Task: estimate the ωB97M-V//r2SCAN+rVV10 result for the reaction Cl* + H* → HCl(g) (recombinative desorption) at two top atoms that face each other across a trough (Ga-Cl and As-H) on otherwise adsorbate-free GaAs(110) surface (periodic surface cell, 1.35 nm²) (remark: not checked against measurements).
Answer: reaction energy with products at infinite separation 1.07 eV

Task: estimate the RPBE//r2SCAN+rVV10 result for the etch step (*NH)(*O)SiF2 + HF(g) + HF(g) → (*NH)SiF3 + *OH + HF(g) (HF breaking the Si-O back bond, with a second HF as the proton's relay; once the site has reacted with 1 HF) on a-Si<sub>2</sub>N<sub>2</sub>O slab carrying 1.7 NH<sub>2</sub>, 3.4 OH and 3.4 NH per nm² of surface (at the Si that loses its 1.62 Å bond, starting from F at 1.58 and 1.60 Å, O at 1.62 Å and N at 1.68 Å, 1.18 nm² surface cell) (remark: not checked against measurements; its edge-sharing tetrahedra may be unusually reactive; one patch of a glass that a learned potential made; one site of one small amorphous model; the surface is metastable, as it has a lower form).
Answer: ΔE<sub>rxn</sub> with reactants and products at infinite separation -0.23 eV and reaction energy ΔE<sub>r</sub> (free reactants to adsorbed products, desorption excluded) -0.51 eV

Task: estimate the RPBE//rev-vdW-DF2 result for NH<sub>2</sub>* dissociation to NH* + H* on the RuAl(110) surface exposing both Al and Ru (remark: not checked against measurements).
Answer: energy change of the surface reaction, each species adsorbed on its own -0.39 eV

Q: What does optB88-vdW//rev-vdW-DF2 give for the reaction Ta(NH2)(Cp)* → Ta(NH2)* + (Cp)* on N-terminated ε-TaN(10-11) (remark: this method puts whole depositions too far uphill)?
A: The energy change of the surface reaction, each species adsorbed on its own is 0.73 eV.

Task: estimate the r2SCAN+rVV10//rev-vdW-DF2 result for the reaction SiH2I2* → SiHI2* + H* on Si-terminated CoSi2(111) precovered with 5.4 Co per nm² (1.12 nm² cell) (remark: not checked against measurements; may include the slab's own magnetism; an adsorbed state may be short-lived; it may split as it lands).
Answer: energy change of the surface reaction, each species adsorbed on its own -0.70 eV

Q: What does HSE06-D3(BJ)//r2SCAN+rVV10 give for the reaction Al(CH3)3(g) → Al(CH3)2* + CH3* (dissociative adsorption) at two atoms of one trimer (bare As and bare As) on InAs (111)B (clean, 2x2 reconstruction) (periodic surface cell, 1.92 nm²) (remark: not checked against measurements; other bonds change too)?
A: The overall reaction energy, from the separated reactants to the product is 0.42 eV.

Task: estimate the rev-vdW-DF2 result for the reaction H<sub>2</sub>* + Cl* → HCl* + H* on Co/Si-terminated CoSi(100) precovered with 8.5 Cl per nm² (cell cross-section 1.17 nm^2) (remark: not checked against measurements; the surface itself rearranges; the layer rearranges into a higher form than its reference, and a lower one may exist).
Answer: energy change of the surface reaction, each species adsorbed on its own -0.45 eV

Q: What does rev-vdW-DF2 give for Ir(C<sub>2</sub>H<sub>4</sub>)(acac)* → Ir(C<sub>2</sub>H<sub>4</sub>)* + acac* on Ir(100) (acac: acetylacetonate) (remark: this method puts whole depositions too far uphill)?
A: The energy change of the surface reaction, each species adsorbed on its own is -0.17 eV.

Task: estimate the RPBE//rev-vdW-DF2 result for the reaction Zr(CH3)2Cp2* → Zr(CH2)(CH3)Cp2* + H* on Si-terminated ZrSi2(021) (axes c < a < b) (remark: this method puts whole depositions too far uphill).
Answer: energy change of the surface reaction, each species adsorbed on its own -0.64 eV

Q: What does r2SCAN+rVV10//rev-vdW-DF2 give for adsorbed CF<sub>3</sub>C(O)CHC(CF)O → adsorbed CF<sub>2</sub>C(O)CHC(CF)O + adsorbed F on η2-CuAl(001) with Al/Cu termination, lattice axes labelled so that b < c < a (remark: not checked against measurements)?
A: The energy change of the surface reaction, each species adsorbed on its own is -1.55 eV.

Q: What does HSE06-D3(BJ)//r2SCAN+rVV10 with a ωB97M-V cluster correction give for the etch step (*Ge)(*GeH)GeF2 + HF(g) + H2O(g) → (*GeH)GeF3 + *GeH + H2O(g) (HF breaking the Ge-Ge back bond, with H2O as the proton's relay; once the site has reacted with 1 HF) on slab of Ge(110) whose top-layer atoms are each capped with one H (supercell cross-section 1.36 nm²) (remark: not checked against measurements; other bonds change too)?
A: The ΔE<sub>rxn</sub> with reactants and products at infinite separation is 0.78 eV and the reaction energy ΔE<sub>r</sub> (free reactants to adsorbed products, desorption excluded) is 0.44 eV.

Task: estimate the HSE06-D3(BJ)//r2SCAN+rVV10 with a ωB97M-V cluster correction result for the etch step (*Si)2(*SiCl)SiCl + ClF(g) → (*Si)2SiClF + *SiCl2 (ClF breaking the Si-Si dimer bond) on Si(100)-(2×1), with one Cl on each dimer atom (1.18 nm² cell) (remark: not checked against measurements; the molecule's second half may instead land elsewhere or escape).
Answer: energy of the product state with respect to the non-interacting reactants -3.86 eV

Q: What does r2SCAN+rVV10 give for the reaction C2H5* + H* → C2H6(g) (recombinative desorption) at two bonded surface atoms (In-C2H5 and P-H) on otherwise adsorbate-free InP(110) surface (periodic surface cell, 1.47 nm²) (remark: not checked against measurements)?
A: The reaction energy with products at infinite separation is -0.10 eV, the reaction energy, final state = products on the surface before desorption is -0.41 eV and the energy required to desorb the gaseous product is 0.31 eV.

Task: estimate the HSE06-D3(BJ)//r2SCAN+rVV10 result for the ligand transfer O* + Hacac → O-H* + acac*, which hands acac to a top Ga atom (originally bonded to 3 O) on bare β-Ga2O3(010) (1.37 nm² cell) (remark: not checked against measurements; the surface is metastable, as it has a lower form).
Answer: E<sub>product</sub> − E<sub>reactants</sub>, with the surface in its lowest-energy form found -3.82 eV

Q: What does rev-vdW-DF2 give for the reaction HiPr-amd* → iPr-amd* + H* on Al-terminated Ni2Al3(10-11) (HiPr-amd: N,N'-diisopropylacetamidine, iPr-amd: N,N'-diisopropylacetamidinate) (remark: not checked against measurements)?
A: The energy change of the surface reaction, each species adsorbed on its own is -0.60 eV.

Task: estimate the r2SCAN+rVV10//rev-vdW-DF2 result for the reaction Al(C2H5)* + H* → Al* + C2H6* on Al-terminated D023-ZrAl3(110) (remark: this method puts whole depositions too far uphill).
Answer: energy change of the surface reaction, each species adsorbed on its own 0.04 eV

Q: What does r2SCAN+rVV10//rev-vdW-DF2 give for H abstraction from adsorbed AlH<sub>3</sub>(N(CH<sub>3</sub>)<sub>3</sub>), giving AlH<sub>2</sub>(N(CH<sub>3</sub>)<sub>3</sub>)* + H*, on Al-terminated NiAl(100) (remark: this method puts whole depositions too far uphill)?
A: The energy change of the surface reaction, each species adsorbed on its own is 0.14 eV.

Task: estimate the r2SCAN+rVV10//rev-vdW-DF2 result for the reaction SiCl2OH* → SiClOH* + Cl* on Si-terminated Mo5Si3(110) (remark: not checked against measurements).
Answer: energy change of the surface reaction, each species adsorbed on its own -0.46 eV

Task: estimate the rev-vdW-DF2 result for the reaction Si2H6* → SiH3SiH2* + H* on Si-terminated MnP-type RhSi(011) (axes b < a < c) precovered with 12.6 Si per nm² (1.58 nm² cell) (remark: not checked against measurements; the search may have missed a lower arrangement of the layer).
Answer: energy change of the surface reaction, each species adsorbed on its own -0.78 eV

Task: estimate the r2SCAN+rVV10 result for the reaction Si-O + H2 → Si-H + H-O of one molecule with one Si-O bond in Si<sub>4</sub>O<sub>5</sub>N<sub>2</sub> (amorphous) (one bond chosen as representative, 1.65 Å long, coordination 2 O + 2 N at the attacked Si and 2 Si at the leaving O, angle at that O 139°) (remark: this method missed its lab check on reaction energies; a learned potential made the glass).
Answer: energy of the product minus that of the free molecule plus the empty glass 2.01 eV

Q: What does PBE0-D3(BJ) on r2SCAN+rVV10 geometries give for the reaction Si-O + CH3OH → Si-OCH3 + H-O of one molecule with one Si-O bond in amorphous SiOCN containing 11 atomic percent hydrogen (modeled as Si<sub>40</sub>O<sub>40</sub>N<sub>18</sub>C<sub>10</sub>H<sub>14</sub>) (one bond chosen as representative, 1.6 Å long, coordination 3 O + 1 C at the attacked Si and 2 Si at the leaving O, angle at that O 120°) (remark: the same calculation in r2SCAN+rVV10 missed its lab check on reaction energies; the glass is a bond-switching model; other bonds change too; the attacked bond doesn't fully break)?
A: The energy of the product minus that of the free molecule plus the empty glass is 1.71 eV.

Q: What does rev-vdW-DF2 give for breakdown of CCHCHCHC already adsorbed on rhodium (100) into CHCHCHC* and adsorbed C (remark: not checked against measurements)?
A: The energy change of the surface reaction, each species adsorbed on its own is -0.36 eV.

Task: estimate the optB88-vdW//rev-vdW-DF2 result for bond scission in CH<sub>3</sub>C(CH)NCHCH* to give CH<sub>3</sub>CCH* and CHCHN* on NiSi(010) with a mixed Ni–Si termination (axis convention b < a < c) (remark: not checked against measurements).
Answer: energy change of the surface reaction, each species adsorbed on its own -0.10 eV

Q: What does r2SCAN+rVV10//rev-vdW-DF2 give for the reaction Ti(NH3)CpCl* → Ti(HCl)(NH2)(Cp)* on N/Ti-terminated TiN(100) (remark: this method puts whole depositions too far uphill)?
A: The energy change of the surface reaction, each species adsorbed on its own is 3.23 eV.